{"formula": "ordered Cd0.75Hg0.25S", "sg": "No. 160", "case": "+3% equibiaxial strain in (11-20)", "xc": "DFT-PBEsol", "cell volume per atom [A^3/atom]": 26}
{"formula": "CoCu", "sg": "P-3m1", "case": "at 10 GPa", "xc": "DFT (r2SCAN)", "cell volume per atom [A^3/atom]": 11}
{"formula": "MoSnS4", "sg": "No. 59", "xc": "rev-vdW-DF2", "cell volume per atom [A^3/atom]": 21}
{"formula": "CH6F6N3As", "sg": "No. 166", "xc": "r2SCAN+rVV10", "cell volume per atom [A^3/atom]": 9}